Simulation summary

- the reaction BH3* → BH2* + H* on Ru(0001) precovered with 11.8 F per nm², 1.02 nm² cell: harmonic transition-state theory on optB88-vdW//rev-vdW-DF2 (remark: the same calculation in rev-vdW-DF2 missed its lab check on clean surfaces' barriers; the barrier may be too high, as the path starts above the reactants' lowest state) log10 of the backward rate constant in s⁻¹ (300 °C, per site at unit coverages) 6.1
- elementary step CHC* → C2* + H* at the Si/Ti-terminated (0001) surface of Ti5Si3: harmonic transition-state theory on rev-vdW-DF2 (remark: this method missed its lab check on barriers; the program warned about an electronic state; an adsorbed atom has sunk below the surface) log10 of the backward rate constant in s⁻¹ (300 °C, per site at unit coverages) -10.6
- elementary step SiClN(C(CH3)(NCH(CH3)2))(CH(CH3)2)(ads) → SiN(C(CH3)(NCH(CH3)2))(CH(CH3)2)(ads) + Cl(ads) on NiSi(010) with Ni/Si termination, indexed with axes b < a < c: harmonic transition-state theory on RPBE//rev-vdW-DF2 (remark: the surface itself rearranges; may include a sideways shift of the top layer, which this method favours) log10 of the backward rate constant in s⁻¹ (300 °C, per site at unit coverages) -4.9
- the reaction SiH3CH3* → CH3* + SiH3* on Si-terminated CoSi2(111) precovered with 6.3 CH2CHCH2 per nm², 1.12 nm² cell: harmonic transition-state theory on optB88-vdW//rev-vdW-DF2 (remark: the same calculation in rev-vdW-DF2 missed its lab check on clean surfaces' barriers; the surface itself rearranges; the layer rearranges into a higher form than its reference, and a lower one may exist; the barrier may be too high, as the path starts above the reactants' lowest state; a structure isn't fully relaxed; the search may have missed a lower arrangement of the layer; the barrier may be too low, as DFT didn't follow the whole path) log10 of the backward rate constant in s⁻¹ (300 °C, per site at unit coverages) -7.3
- reaction SiH2SiH2* → 2 SiH2* on Si-terminated Mo3Si(110) precovered with 5.9 O per nm², 1.35 nm² surface supercell: harmonic transition-state theory on r2SCAN+rVV10//rev-vdW-DF2 (remark: the same calculation in rev-vdW-DF2 missed its lab check on clean surfaces' barriers; the layer rearranges into a higher form than its reference, and a lower one may exist; the saddle has no imaginary mode on a rigid slab) log10 of the backward rate constant in s⁻¹ (300 °C, per site at unit coverages) 6.6
- surface step Mo(N(CH3)2)4(NH3)* → Mo(N(CH3)2)4* + NH3*, β-Mo2N(001), Mo/N termination: harmonic transition-state theory on optB88-vdW//rev-vdW-DF2 (remark: the same calculation in rev-vdW-DF2 missed its lab check on barriers; the program warned about an electronic state; the barrier may be far too high, as the path may not begin at the reactant's lowest pose; no saddle, as the path falls straight to the products; further bonds break past the saddle) log10 of the backward rate constant in s⁻¹ (300 °C, per site at unit coverages) 0.9
- SiI3CH3(ads) → CH3(ads) + SiI3(ads) on C49-TiSi2(021) (Si termination, a < c < b): harmonic transition-state theory on r2SCAN+rVV10//rev-vdW-DF2 (remark: the same calculation in rev-vdW-DF2 missed its lab check on barriers; the surface itself rearranges; an adsorbate has partly split; a lower path, on which other bonds change too, may exist; only an estimate, as no saddle converged) log10 of the backward rate constant in s⁻¹ (300 °C, per site at unit coverages) -3.6
- reaction Mo((CH3)3CN)2(N(CH3)2)2* → Mo((CH3)3CN)(N(CH3)2)2* + (CH3)3CN* on Mo/Si-terminated tetragonal MoSi2(110): harmonic transition-state theory on RPBE//rev-vdW-DF2 log10 of the backward rate constant in s⁻¹ (300 °C, per site at unit coverages) -11.0, log10 of the reaction probability per collision from the gas (300 °C) -22.0
- HCOOH* → COOH* + H* on Cp-precovered Rh(111) (1.9 Cp/nm²), 1.57 nm² surface supercell: harmonic transition-state theory on RPBE//rev-vdW-DF2 log10 of the backward rate constant in s⁻¹ (300 °C, per site at unit coverages) 4.6
- CH2CC* → CHCC* + H* on the Al-terminated D0₂₃ ZrAl3(110) surface: harmonic transition-state theory on RPBE//rev-vdW-DF2 (remark: a lower minimum than the products' lies just after the saddle) log10 of the backward rate constant in s⁻¹ (300 °C, per site at unit coverages) 3.0
- elementary step AlH(CH3)2* → Al(CH3)2* + H* on Al3Sc(111) (Al/Sc termination, Sc precoverage 10.3 nm⁻²), 1.16 nm² surface supercell: harmonic transition-state theory on r2SCAN+rVV10//rev-vdW-DF2 (remark: the same calculation in rev-vdW-DF2 missed its lab check on clean surfaces' barriers; may include the slab's own magnetism; the program warned about an electronic state) log10 of the backward rate constant in s⁻¹ (300 °C, per site at unit coverages) 7.2
- surface reaction Al(Me-amd)I2(ads) → Al(Me-amd)I(ads) + I(ads) on IrAl(110) with Al/Ir termination, Me-amd: N,N'-dimethylacetamidinate: harmonic transition-state theory on r2SCAN+rVV10//rev-vdW-DF2 (remark: the same calculation in rev-vdW-DF2 missed its lab check on barriers; the barrier may be too low, as DFT didn't follow the whole path) log10 of the backward rate constant in s⁻¹ (300 °C, per site at unit coverages) 2.9, log10 of the reaction probability per collision from the gas (300 °C) 0.0
- CH3CHCH2* → CH2CHCH2* + H* on Al/Rh-terminated RhAl(110) with 5.9 preadsorbed Al(CH3) per nm², 1.01 nm² surface supercell: harmonic transition-state theory on r2SCAN+rVV10//rev-vdW-DF2 (remark: the same calculation in rev-vdW-DF2 missed its lab check on clean surfaces' barriers; the surface itself rearranges; an adsorbed state may be short-lived; the layer rearranges into a higher form than its reference, and a lower one may exist) log10 of the backward rate constant in s⁻¹ (300 °C, per site at unit coverages) 1.4
- Al(CH3)3F* dissociation to Al(CH3)3* + F* at the (111) surface of platinum: harmonic transition-state theory on RPBE//rev-vdW-DF2 (remark: a bond is so stretched that an adsorbate may be little more than its pieces; a lower minimum than the products' lies just after the saddle) log10 of the backward rate constant in s⁻¹ (300 °C, per site at unit coverages) 10.9
- *N2H4 → *NH2NH + *H on Mo(321) predosed with fluorine to 10.8 atoms nm⁻², 1.11 nm² surface supercell: harmonic transition-state theory on RPBE//rev-vdW-DF2 log10 of the backward rate constant in s⁻¹ (300 °C, per site at unit coverages) 4.1
- reaction Ti(NH2)CpCl3* → Ti(HCl)Cp(NH)Cl2* on N/Ti-terminated TiN(100): harmonic transition-state theory on optB88-vdW//rev-vdW-DF2 (remark: the same calculation in rev-vdW-DF2 missed its lab check on barriers; a bond is so stretched that an adsorbate may be little more than its pieces; no saddle, and the path may rise further) log10 of the backward rate constant in s⁻¹ (300 °C) 6.5
- reaction Si2H6* → 2 SiH3* on Ni-terminated δ-Ni2Si(100) (axes b < a < c) precovered with 2.9 CH2CHCH2 per nm², 1.05 nm² surface supercell: harmonic transition-state theory on rev-vdW-DF2 (remark: this method missed its lab check on clean surfaces' barriers; the layer rearranges into a higher form than its reference, and a lower one may exist; only an estimate, as no saddle converged) log10 of the backward rate constant in s⁻¹ (300 °C, per site at unit coverages) 2.7, log10 of the reaction probability per collision from the gas (300 °C, if the layer doesn't block it) 0.0
- dissociation of adsorbed Al(N(CH3)2)2(EtCp) into Al(N(CH3)2)(EtCp) and N(CH3)2, both adsorbed, on Al-terminated Ni2Al3(10-11): harmonic transition-state theory on r2SCAN+rVV10//rev-vdW-DF2 (remark: the same calculation in rev-vdW-DF2 missed its lab check on barriers; the barrier may be far too high, as the path may not begin at the reactant's lowest pose) log10 of the backward rate constant in s⁻¹ (300 °C, per site at unit coverages) 3.0, log10 of the reaction probability per collision from the gas (300 °C) 0.0
- the reaction Sc(cyclo[C(CH2)CHCHCHCH])(MeCp)2* → Sc(MeCp)2* + cyclo[C(CH2)CHCHCHCH]* on Sc/Si-terminated ScSi(010) (axes c < a < b): harmonic transition-state theory on rev-vdW-DF2 (remark: this method missed its lab check on barriers) log10 of the backward rate constant in s⁻¹ (300 °C, per site at unit coverages) 5.6
- step in which adsorbed AlH(CH3)2 and adsorbed NiCl2 react to give adsorbed AlH(CH3)2Cl and adsorbed NiCl on Al-terminated NiAl(100): harmonic transition-state theory on RPBE//rev-vdW-DF2 (remark: a bond is so stretched that an adsorbate may be little more than its pieces) log10 of the backward rate constant in s⁻¹ (300 °C, per site at unit coverages) 9.2
- elementary step CH3CH2CH2CH3* → CH3CH2CH2CH2* + H* on the Si-terminated (210) surface of HfSi (cell with b < c < a): harmonic transition-state theory on RPBE//rev-vdW-DF2 log10 of the backward rate constant in s⁻¹ (300 °C, per site at unit coverages) 10.9, log10 of the reaction probability per collision from the gas (300 °C) -15.6
- the reaction H2O* → OH* + H* on Ir(211) precovered with 1.6 acac per nm², 1.82 nm² cell, acac: acetylacetonate: harmonic transition-state theory on rev-vdW-DF2 (remark: this method missed its lab check on clean surfaces' barriers; the layer has a lower arrangement that the search missed; counts from the reactant's rearranged layer; the top may be too high, as its layer is in a higher form than the reactant's; the search may have missed a lower arrangement of the layer) log10 of the backward rate constant in s⁻¹ (300 °C, per site at unit coverages) 2.3
- surface reaction WOF4_ad → WOF3_ad + F_ad on Si-terminated WSi2(112) (tetragonal phase) in the presence of 12.1 coadsorbed O per nm², 1.24 nm² surface supercell: harmonic transition-state theory on r2SCAN+rVV10//rev-vdW-DF2 (remark: the same calculation in rev-vdW-DF2 missed its lab check on clean surfaces' barriers; the surface itself rearranges; the layer rearranges into a higher form than its reference, and a lower one may exist; the barrier may be too high, as the path starts above the reactants' lowest state; may include a further rebuilding of the surface; DFT didn't follow the whole path; an earlier saddle may be higher) log10 of the backward rate constant in s⁻¹ (300 °C, per site at unit coverages) -0.1
- cleavage of SiH4* into SiH3* and H* on the (100) face of Co/Si-terminated CoSi predosed with 3.2 Me-amd per square nanometre, 1.56 nm² cell, Me-amd: N,N'-dimethylacetamidinate: harmonic transition-state theory on rev-vdW-DF2 (remark: this method missed its lab check on clean surfaces' barriers; the layer rearranges into a lower form than its reference; the layer has a lower arrangement that the search missed) log10 of the backward rate constant in s⁻¹ (300 °C, per site at unit coverages) 8.0
- the reaction SiH3CH3* → CH3* + SiH3* on Si-terminated NiSi2(111) precovered with 1.7 PF3 per nm², 1.15 nm² cell: harmonic transition-state theory on optB88-vdW//rev-vdW-DF2 (remark: the same calculation in rev-vdW-DF2 missed its lab check on clean surfaces' barriers; an adsorbed state may be short-lived) log10 of the backward rate constant in s⁻¹ (300 °C, per site at unit coverages) -10.5
- reaction Cu(dmap)* → Cu(CH3N(CH2)CH2CH(CH3)O)* + H* on Al/Cu-terminated θ-CuAl2(101), dmap: 1-dimethylamino-2-propoxide: harmonic transition-state theory on r2SCAN+rVV10//rev-vdW-DF2 (remark: the same calculation in rev-vdW-DF2 missed its lab check on barriers; the surface itself rearranges) log10 of the backward rate constant in s⁻¹ (300 °C, per site at unit coverages) -0.3
- dissociation of adsorbed Si3H8 into adsorbed SiH3SiH2 and SiH3 on Si-terminated TaSi2(10-12) with 7.9 preadsorbed Br atoms per nm², 1.53 nm² surface supercell: harmonic transition-state theory on rev-vdW-DF2 (remark: this method missed its lab check on clean surfaces' barriers; the surface itself rearranges; an adsorbed state may be short-lived; the layer has a lower arrangement that the search missed; the layer rearranges into a higher form than its reference, and a lower one may exist; may include a further rebuilding of the surface; only an estimate, as no saddle converged) log10 of the backward rate constant in s⁻¹ (300 °C, per site at unit coverages) 2.7
- reaction Co(EtCp)* → Co(cyclo[C(CHCH3)CHCHCHCH])* + H* on Co(0001): harmonic transition-state theory on optB88-vdW//rev-vdW-DF2 (remark: the same calculation in rev-vdW-DF2 missed its lab check on barriers; an adsorbate's ring lies on the surface, and has nearly left its metal; the barrier may be too low, as DFT didn't follow the whole path) log10 of the backward rate constant in s⁻¹ (300 °C, per site at unit coverages) 6.3
- the reaction SiCl4* → SiCl3* + Cl* on Si-terminated PtSi(011) (axes b < a < c) precovered with 10.1 Pt per nm², 1.58 nm² cell: harmonic transition-state theory on RPBE//rev-vdW-DF2 (remark: the surface itself rearranges; an adsorbed state may be short-lived) log10 of the backward rate constant in s⁻¹ (300 °C, per site at unit coverages) -1.9
- Al(CH3CH(CH2)CH3)3Cl* decomposition to Al(CH3CH(CH2)CH3)3* + Cl* on the Al termination of RuAl(100): harmonic transition-state theory on rev-vdW-DF2 (remark: this method missed its lab check on barriers) log10 of the backward rate constant in s⁻¹ (300 °C, per site at unit coverages) 4.8
- reaction Al(C2H5)2(Cp)* → Al(C2H5)(Cp)* + C2H5* on Al/Cu-terminated η2-CuAl(001) (axes b < c < a): harmonic transition-state theory on RPBE//rev-vdW-DF2 log10 of the backward rate constant in s⁻¹ (300 °C, per site at unit coverages) 7.8, log10 of the reaction probability per collision from the gas (300 °C) -8.4
- CCCCC(ads) → CCCC(ads) + C(ads) on mixed-terminated (Al/Co) CoAl(110): harmonic transition-state theory on r2SCAN+rVV10//rev-vdW-DF2 (remark: the same calculation in rev-vdW-DF2 missed its lab check on barriers; the slab's lower magnetic state isn't used) log10 of the backward rate constant in s⁻¹ (300 °C, per site at unit coverages) -3.9